First-principles data

Ag2PbCuF8 (space group #2)
functional: r2SCAN
formation enthalpy: -1.73 eV per atom